Computed values

compound & case & theory & remark & result \\
\hline
rearranged F-bearing amorphous Al2O3 surface in which 5.4 O atoms per nm² have each been replaced by 2 F & reaction O(surface) + 2 HF(g) → 2 F(surface) + H2O(g), 1.11 nm² cell & rev-vdW-DF2//r²SCAN+rVV10 & not checked against measurements; a rebuilt layer, which a real surface needn't reach; one patch of a glass that a learned potential made & mean ΔE_rxn from 3.6 nm⁻² up to this coverage -1.57 eV \\
H/Si0.5Ge0.5(100)-(2×1) (one H per dimer atom) + 6.5 O(ads) per nm² & reaction 1/2 O2(g) → O(surface), 1.23 nm² cell & RPBE//r²SCAN+rVV10 & r2SCAN+rVV10 missed its lab check on metals; a rebuilt layer, which a real surface needn't reach; one random arrangement of the alloy & mean ΔE_rxn from 3.3 nm⁻² up to this coverage -3.56 eV \\
clean p(2×2)-reconstructed Si(100) surface with asymmetric (buckled) dimers after uptake of 3.4 I atoms/nm² & reaction 1/2 I2(g) → I(surface), 1.18 nm² cell & rev-vdW-DF2//r²SCAN+rVV10 & r2SCAN+rVV10 missed its lab check on metals & cumulative average reaction energy up to this coverage, starting from zero -1.87 eV; mean ΔE_rxn from 1.7 nm⁻² up to this coverage -1.87 eV \\
4H-SiC(000-1) with one H per top C atom, after an uptake of 4.1 H nm⁻² & reaction 1/2 H2(g) → H(surface), 0.98 nm² cell & HSE06//r²SCAN+rVV10 & r2SCAN+rVV10 missed its lab check on metals; a rebuilt layer, which a real surface needn't reach; on the hexagonally stacked one of this polytype's two terraces & cumulative average reaction energy up to this coverage, starting from zero 0.37 eV; mean ΔE_rxn from 2.0 nm⁻² up to this coverage 0.39 eV \\